DFT results

## Sc4In3N7 (C2/m), neutral Sc vacancy (site 1 of 2), 42-atom cell
PBE results
remark: doubtful
total magnetization of the cell: 1.003 Bohr magnetons

## In3GaP4 (Amm2), Fe substituting for Ga, 1 in 4
PBEsol results
remark: doubtful: the moment doesn't fit the electron count, so bands are partly filled on this k-mesh
total magnetization of the cell: 4.182 Bohr magnetons
highest spin magnetic moment among all atomic sites: 2.885 Bohr magnetons

## KAuF4 (I4/mcm), Se substituting for F, 1 in 16
PBE results
total magnetization of the cell: 1 Bohr magnetons
highest spin magnetic moment among all atomic sites: 0.415 Bohr magnetons

## MgCdSSe (P3m1), neutral Cd vacancy, 36-atom cell
LDA results
remark: doubtful: the moment doesn't fit the electron count, so bands are partly filled on this k-mesh
total magnetization of the cell: 0.929 Bohr magnetons
highest spin magnetic moment among all atomic sites: 0.178 Bohr magnetons

## ordered Cd0.5Hg0.5I2 (P-4m2), iodine-site sulfur (next to 2 Cd), substitution level 1/16
PBE+D3(BJ) results
remark: doubtful: the moment doesn't fit the electron count, so bands are partly filled on this k-mesh
total magnetization of the cell: 0.735 Bohr magnetons
highest spin magnetic moment among all atomic sites: 0.274 Bohr magnetons

## PtSnHfSe6 (P3m1), tin-site titanium, substitution level 1/4
PBEsol results
total magnetization of the cell: 0.001 Bohr magnetons
highest spin magnetic moment among all atomic sites: 0.000 Bohr magnetons

## Cu8O3S (P-42m), neutral sulfur-on-copper antisite defect (next to 2 O), supercell size: 24 atoms
PBE results
total magnetization of the cell: 0.974 Bohr magnetons
highest spin magnetic moment among all atomic sites: 0.170 Bohr magnetons

## ordered MoSSe0.5Te0.5 (P3m1), neutral selenium-site vacancy (site 2 of 2), supercell size: 36 atoms
r2SCAN results
remark: doubtful
total magnetization of the cell: 0.118 Bohr magnetons
highest spin magnetic moment among all atomic sites: 0.035 Bohr magnetons

## BiLiF6 (R-3), neutral lithium self-interstitial, supercell size: 32 atoms
LDA results
total magnetization of the cell: 0.968 Bohr magnetons
highest spin magnetic moment among all atomic sites: 0.183 Bohr magnetons

## In4Te2SeS (P3m1), Br substituting for Se, 1 in 4
optB86b-vdW results
remark: doubtful
total magnetization of the cell: 0.111 Bohr magnetons
highest spin magnetic moment among all atomic sites: 0.006 Bohr magnetons

## beta-Sn3N4, nitrogen-site germanium (site 1 of 2), substitution level 1/16
PBEsol results
remark: doubtful
total magnetization of the cell: 0.333 Bohr magnetons
highest spin magnetic moment among all atomic sites: 0.018 Bohr magnetons

## GeSi5 (Cmc21), neutral silicon-site vacancy (site 2 of 5), supercell size: 36 atoms
LDA results
remark: doubtful: the moment doesn't fit the electron count, so bands are partly filled on this k-mesh
total magnetization of the cell: 0.642 Bohr magnetons
highest spin magnetic moment among all atomic sites: 0.426 Bohr magnetons

## ordered SnS1.75Se0.25 (Pm), tin-site antimony (site 4 of 4), substitution level 1/8
r2SCAN+D3(BJ) results
remark: doubtful: the moment doesn't fit the electron count, so bands are partly filled on this k-mesh
total magnetization of the cell: 0.557 Bohr magnetons
highest spin magnetic moment among all atomic sites: 0.092 Bohr magnetons

## VScSr2O6 (I4/m), neutral oxygen-site vacancy (6-fold site), supercell size: 30 atoms
PBE results
total magnetization of the cell: 2 Bohr magnetons
highest spin magnetic moment among all atomic sites: 0.654 Bohr magnetons

## ZnGaScO4 (R3m), scandium-site cadmium, substitution level 1/4
LDA results
total magnetization of the cell: 1 Bohr magnetons
highest spin magnetic moment among all atomic sites: 0.142 Bohr magnetons

## In3GaSe2S2 (P3m1), Ge substituting for In (next to 1 Ga and 3 S), 8.33% Ge
PBE+D3(BJ) results
remark: doubtful: the moment doesn't fit the electron count, so bands are partly filled on this k-mesh
total magnetization of the cell: 0.666 Bohr magnetons
highest spin magnetic moment among all atomic sites: 0.079 Bohr magnetons

## ordered InTe0.5Se0.5 (P63mc), indium-site lead (next to 1 In and 3 Te), substitution level 1/16
r2SCAN+D3(BJ) results
remark: doubtful: the moment doesn't fit the electron count, so bands are partly filled on this k-mesh
total magnetization of the cell: 0.770 Bohr magnetons
highest spin magnetic moment among all atomic sites: 0.118 Bohr magnetons

## Pd3P2S8 (P-3m1), Si substituting for P, 1 in 4
LDA results
remark: doubtful: the moment doesn't fit the electron count, so bands are partly filled on this k-mesh
total magnetization of the cell: 0.562 Bohr magnetons
highest spin magnetic moment among all atomic sites: 0.194 Bohr magnetons

## ScAlN2 (P3m1), C substituting for N (site 2 of 6), 1 in 18
LDA results
total magnetization of the cell: 1 Bohr magnetons
highest spin magnetic moment among all atomic sites: 0.638 Bohr magnetons

## GeSiCSn (P3m1), neutral silicon-site vacancy (next to 1 C), supercell size: 32 atoms
PBE results
remark: doubtful
total magnetization of the cell: 0.320 Bohr magnetons
highest spin magnetic moment among all atomic sites: 0.248 Bohr magnetons

## HCdOCl (P63mc), oxygen-site nitrogen, substitution level 1/8
LDA results
total magnetization of the cell: 1 Bohr magnetons
highest spin magnetic moment among all atomic sites: 0.223 Bohr magnetons

## tetragonal YOCl, yttrium-site barium, substitution level 1/8
LDA results
remark: doubtful: it relaxed to a cell whose proportions differ from the given one's by over 8%
total magnetization of the cell: 0.615 Bohr magnetons
highest spin magnetic moment among all atomic sites: 0.062 Bohr magnetons

## Pb2ZrTiO6 (Pmm2), N substituting for O (next to 2 Zr), 16.7% N
PBEsol+U results
total magnetization of the cell: 0.978 Bohr magnetons
highest spin magnetic moment among all atomic sites: 0.553 Bohr magnetons

## ordered Mg0.5Zn0.5O (C2/m), zinc-site gold (site 2 of 2), substitution level 1/6
PBEsol results
remark: doubtful: the moment doesn't fit the electron count, so bands are partly filled on this k-mesh
total magnetization of the cell: 0.525 Bohr magnetons
highest spin magnetic moment among all atomic sites: 0.224 Bohr magnetons